Simulation summary

r2SCAN meta-GGA run on non-crystalline In–Ga–Zn oxide with [In]:[Ga]:[Zn] = 1:2:1, Zn atom (neighbours O at 1.92, 1.95, 1.98 and 2.09 Å; nearest metal Ga at 3.07 Å; 2.68 Å from the defect) at an O vacancy with one H 3.4 Å away (charge 0; as H on metal; the missing O was bonded to 1 In, 2 Ga and 1 Zn; the metals nearest to the vacant site are In at 1.8 Å, Zn at 2.0 Å, Ga at 2.5 Å, Ga at 3.2 Å and Ga at 3.3 Å) (remark: not checked against measurements; a learned potential made the glass; the isotropic part lacks core polarization; this form is never the stable one in HSE06) finished: isotropic ⁶⁷Zn hyperfine coupling constant = 16.7 MHz, ⁶⁷Zn hyperfine principal value (smallest in magnitude) = 15.2 MHz, principal ⁶⁷Zn hyperfine coupling constant of intermediate magnitude = 15.9 MHz, ⁶⁷Zn hyperfine coupling Azz (largest-magnitude principal value) = 19.0 MHz